Simulation summary

LDA predicts that neutral Zn on the Sc site (Zn_Sc) in ScRhNiZn (F-43m) (32-atom cell) has a N(E) within ~0.4 eV of E_F of 0.410 states/eV per atom.
LAK gives TaIrCu4 (F-43m) a N(E) within ~0.4 eV of E_F of 0.304 states/eV per atom.
r2SCAN predicts that RuIr2Co (I-4m2) has a N(E) within ~0.4 eV of E_F of 1.188 states/eV per atom.
HSE06 gives neutral Ir on the Zn site (Ir_Zn) in Ir2ZnGa (P4/mmm) (32-atom cell) a N(E) within ~0.4 eV of E_F of 0.211 states/eV per atom.
LDA gives Sb substituting for Au in Au3Cu (Pm-3m) (1 in 24) (remark: doubtful) a N(E) within ~0.4 eV of E_F of 0.324 states/eV per atom.
optPBE-vdW gives neutral Cu on the In site (Cu_In) (14-fold site) in TiCu5In2 (P4/mmm) (32-atom cell) a N(E) within ~0.4 eV of E_F of 0.453 states/eV per atom.
LDA predicts that Ti4AgAl5 (P4/mmm) has a N(E) within ~0.4 eV of E_F of 0.762 states/eV per atom.
AM05 gives Pd5ZnP (P4/mmm) a N(E) within ~0.4 eV of E_F of 0.490 states/eV per atom.
HSE06 gives Y2Sc2CdIn11 (I4mm) (middle pair) a N(E) within ~0.4 eV of E_F of 0.366 states/eV per atom.
rVV10 predicts that a neutral Ni vacancy in NiSe (P-3m1) (36-atom cell) has a N(E) within ~0.4 eV of E_F of 0.940 states/eV per atom.
r2SCAN predicts that Nb2ZnAl3 (P63/mmc) has a N(E) within ~0.4 eV of E_F of 0.354 states/eV per atom.
AM05 gives Mn substituting for In (site 2 of 2) in InSb-IV (Cmcm) (1 in 12) a N(E) within ~0.4 eV of E_F of 0.386 states/eV per atom, a spin polarization P close to the Fermi level of -1.75 %, a total magnetization of the cell of 4.131 μ_B and a largest local spin magnetic moment μ_spin of 3.961 μ_B.
PBEsol predicts that a Pd-on-Ni substitution (Pd_Ni) in TbNiBC (P4/nmm) (1 in 8) has a N(E) within ~0.4 eV of E_F of 1.630 states/eV per atom, a spin polarization P close to the Fermi level of -84.35 %, a total magnetization of the cell of 48.99 μ_B and a largest local spin magnetic moment μ_spin of 5.984 μ_B.
r²SCAN+rVV10 predicts that neutral Hf on the Al site (Hf_Al) in HfCoAl (P31m) (27-atom cell) has a N(E) within ~0.4 eV of E_F of 0.618 states/eV per atom.
SCAN+rVV10 predicts that a neutral V-on-Sc antisite in ScV3B8 (P6/mmm) (48-atom cell) has a N(E) within ~0.4 eV of E_F of 0.350 states/eV per atom.
r2SCAN predicts that Ir substituting for Ru (site 2 of 3) in La2Ru3CoGa4 (C222) (1 in 9) (remark: doubtful: the average over energy may be far from the value at the Fermi level itself, and can even change the other way) has a N(E) within ~0.4 eV of E_F of 0.586 states/eV per atom.
MS2 gives TaMoCN (P-3m1) a N(E) within ~0.4 eV of E_F of 0.283 states/eV per atom.
SOGGA predicts that Pt4Ni3Ga (C2/m) has a N(E) within ~0.4 eV of E_F of 1.190 states/eV per atom, a spin polarization P close to the Fermi level of -31.68 % and a largest local spin magnetic moment μ_spin of 0.638 μ_B.
r2SCAN gives Pt6CuSb (P4/mmm) a N(E) within ~0.4 eV of E_F of 0.704 states/eV per atom.
r²SCAN+SOC predicts that Ge substituting for Sn in TiV5Sn2 (P-4m2) (1 in 8) has a N(E) within ~0.4 eV of E_F of 1.274 states/eV per atom.
PBEsol predicts that a Zr-on-Hf substitution (Zr_Hf) in Hf2TaNbGe2 (Immm) (1 in 10) has a N(E) within ~0.4 eV of E_F of 0.475 states/eV per atom.
AM05 gives Hf4BN2 (Cmcm) a N(E) within ~0.4 eV of E_F of 0.382 states/eV per atom.
HSEsol predicts that neutral H at an interstitial site (H_i) in Pd3As (P1) (32-atom cell) has a N(E) within ~0.4 eV of E_F of 0.298 states/eV per atom.
HSE06 predicts that a neutral vacancy on the Sn sublattice (V_Sn) (site 2 of 3) in AgIn6Au5Sn3 (P1) (30-atom cell) has a N(E) within ~0.4 eV of E_F of 0.320 states/eV per atom.
r²SCAN+D3(BJ) gives a neutral Au vacancy in Au2Ag5Al (Pbam) (32-atom cell) a N(E) within ~0.4 eV of E_F of 0.269 states/eV per atom.
r²SCAN-L gives Pd4AlGaS6 (P1) a N(E) within ~0.4 eV of E_F of 0.323 states/eV per atom.
PBEsol gives a Mg-on-In substitution (Mg_In) in Hf2Nb2In (I4/mmm) (1 in 5) a N(E) within ~0.4 eV of E_F of 0.878 states/eV per atom.
HSE06 predicts that a neutral vacancy on the Al sublattice (V_Al) (site 2 of 2) in ScZr12Al3 (P4/mmm) (32-atom cell) has a N(E) within ~0.4 eV of E_F of 0.855 states/eV per atom.
r²SCAN-L gives NbW3Se8 (Imm2) a N(E) within ~0.4 eV of E_F of 0.286 states/eV per atom.
r2SCAN gives a Fe-on-Co substitution (Fe_Co) in Mn2CoAl (P4mm) (1 in 8) a N(E) within ~0.4 eV of E_F of 0.701 states/eV per atom, a spin polarization P close to the Fermi level of -24.78 %, a total magnetization of the cell of 62.84 μ_B and a largest local spin magnetic moment μ_spin of 3.441 μ_B.
BEEF-vdW gives Ta4NbMo3 (Pmmm) a N(E) within ~0.4 eV of E_F of 0.961 states/eV per atom.
PBEsol gives a Pb-on-Nb substitution (Pb_Nb) (5-fold site) in tetragonal Nb4N3 (5% Pb) a N(E) within ~0.4 eV of E_F of 0.417 states/eV per atom.